Y4Ge3Si in Pmm2, No. 25 / DFT-r2SCAN / bulk elastic modulus 87 GPa
Pt3Ge in C2/m / DFT-r2SCAN / bulk elastic modulus 211 GPa